[DFT (r2SCAN)] Pd3Se2 (R32), (11-20) surface, ending in half a plane of Pd over 2 Se: work function = 4.65 eV
[DFT (r2SCAN)] CaIrSi3 (001) surface (I4mm, No. 107), terminated by a half-occupied layer of Ca, with Ir beneath: work function = 2.55 eV
[DFT (r2SCAN)] Gd3ZnO (Pm-3m), (100) surface, ending in Gd2O over GdZn: work function = 2.88 eV
[DFT (r2SCAN)] Sc2S (100) surface (P4/nmm, No. 129), terminated by a half-occupied layer of Sc2S, with Sc2S beneath: work function = 3.32 eV
[DFT (r2SCAN)] CuGeAsSe (R3m), (10-11) surface, ending in Se over Ge: work function = 5.24 eV
[DFT (r2SCAN)] MnCoB3 (131) surface (Cmcm, No. 63), CoB3-terminated, with Mn beneath: work function = 5.01 eV
[r²SCAN+rVV10] La5Bi3 (10-11) surface (P63/mcm, No. 193), terminated by a half-occupied layer of La, with Bi beneath: work function = 2.91 eV
[DFT (r2SCAN)] Nd2AlGe6 (11-1) surface (C2/m, No. 12), terminated by 3 Ge, with 2 Nd beneath: work function = 4.14 eV